Simulation summary

When Mo5Si3 [I4/mcm] is calculated with RPBE + defect scattering theory (remark: not checked against measurements), the Δρ₀ per at% excess Mo, with Mo substituting on the 8h Si sublattice, dilute limit is 59.1 μΩ-cm.
When MoSi2 [I4/mmm] is calculated with r2SCAN + defect scattering theory (remark: not checked against measurements; this defect holds the excess only below a site fraction of about 6e-09 at 400 °C; only the initial slope, as a whole at.% may add far less; may not be converged with the cell's size), the ρ0 per at.% excess Mo (dilute limit, Si vacancies) is 699 μΩ-cm.